crystal & space group & system & theory & lowest q = 0 optical phonon frequency ν_opt (minus sign if imaginary) [cm⁻¹] \\
\hline
cubic cesium lead bromide & - & strained +3% in shear between [110] and [001] & PBEsol & -25.00 \\
Hf3Zr3AlPb & R-3 & - & SevenNet-l3i5 (machine-learned potential) & 44.21 \\